Zn2MgSe3 in Cc / r2SCAN / density 4.55 g/cm³ / decomposition energy ΔEd (compound minus competing phases) 12 meV per atom / cohesive energy 3.08 eV per atom
AsTeSe2 in P1 / rev-vdW-DF2 / density 5.02 g/cm³ / decomposition energy ΔEd (compound minus competing phases) 99 meV per atom
pyrochlore Pt2Y2O7 / r2SCAN / density 8.55 g/cm³ / decomposition energy ΔEd (compound minus competing phases) -120 meV per atom / cohesive energy 5.84 eV per atom
Y2CO in R-3m / r2SCAN / density 5.57 g/cm³ / decomposition energy ΔEd (compound minus competing phases) 8 meV per atom / cohesive energy 6.62 eV per atom
PtIrTe3 in R-3m / vdW-DF3-opt2 / density 10.73 g/cm³ / decomposition energy ΔEd (compound minus competing phases) 55 meV per atom / DOS at the Fermi level 0.58 per eV per atom
LaSbS3 in P21/c / r²SCAN+rVV10 / density 4.61 g/cm³ / decomposition energy ΔEd (compound minus competing phases) 37 meV per atom / cohesive energy 4.63 eV per atom
Ti8C4N in R-3m / r2SCAN / density 4.68 g/cm³ / decomposition energy ΔEd (compound minus competing phases) 15 meV per atom / cohesive energy 6.61 eV per atom / DOS at the Fermi level 0.39 per eV per atom
MgPd2 in Pnma / r2SCAN / density 8.59 g/cm³ / decomposition energy ΔEd (compound minus competing phases) -12 meV per atom / cohesive energy 3.89 eV per atom / DOS at the Fermi level 0.20 per eV per atom
ZrSc3O in C2/m / r2SCAN / density 4.26 g/cm³ / decomposition energy ΔEd (compound minus competing phases) 66 meV per atom / cohesive energy 5.35 eV per atom / DOS at the Fermi level 0.82 per eV per atom
NiAs-type MgTe / r²SCAN+rVV10 / density 4.85 g/cm³ / decomposition energy ΔEd (compound minus competing phases) 23 meV per atom / cohesive energy 3.17 eV per atom [experimental value: MgTe (phase not stated): cohesive energy 2.86 eV per atom (heats of formation); MgTe (wurtzite, P63mc): density 3.85 g/cm³]
InNaTe2 in I4/mcm / r2SCAN / density 5.13 g/cm³ / decomposition energy ΔEd (compound minus competing phases) 7 meV per atom / cohesive energy 2.75 eV per atom
Ta3W4 in I4/mmm / r2SCAN / density 18.19 g/cm³ / decomposition energy ΔEd (compound minus competing phases) 17 meV per atom / cohesive energy 8.06 eV per atom / DOS at the Fermi level 0.51 per eV per atom